DFT results

With LAK on r²SCAN geometries, we obtain for an O atom (bonded to 4 In; 2.95 Å from the defect) at an O vacancy holding two H (charge +2; as one H on metal and a hydroxyl; the missing O was bonded to 1 In, 2 Ga and 1 Zn; nearest metals Ga at 1.7 Å, Zn at 2.0 Å, In at 2.2 Å, Ga at 2.9 Å and In at 3.8 Å) in amorphous In-Ga-Zn oxide (In:Ga:Zn = 2:1:1) (remark: such values missed their lab check; a learned potential made the glass) a ¹⁷O quadrupole coupling constant (C_Q) of 2.95 MHz.